First-principles data

tetragonal Ir5Sn7 (I4mm, tetragonal), Pt_{Ir} (9-fold site), 1 out of 15 by r2SCAN meta-GGA => length of lattice vector a 8.594 Å, lattice constant c 6.503 Å, average distance from the dopant site to its 9 nearest neighbors 2.813 Å, ΔV_atom/V_atom 0.409 %
hexagonal ScNbC2 (P6_3/mmc, hexagonal), La_{Sc}, 1 out of 8 by r2SCAN meta-GGA => length of lattice vector a 3.394 Å, lattice constant c 9.955 Å, average distance from the dopant site to its 6 nearest neighbors 2.624 Å, ΔV_atom/V_atom 5.418 %
Ge4SSe2Te (Pm) by r2SCAN+rVV10 => length of lattice vector a 9.134 Å, lattice parameter b 3.843 Å, lattice constant c 11.97 Å, density 5.197 g/cm3, mean nearest-neighbour (NN) spacing 2.529 Å, angle between the a and c axes of the conventional cell 112.3 deg
orthorhombic HfPdAu2 (Pmmn, orthorhombic) by r2SCAN meta-GGA => length of lattice vector a 4.798 Å, lattice parameter b 5.728 Å, lattice constant c 5.016 Å, density 16.35 g/cm3, mean nearest-neighbour (NN) spacing 2.826 Å, shortest interatomic distance d_min 2.825 Å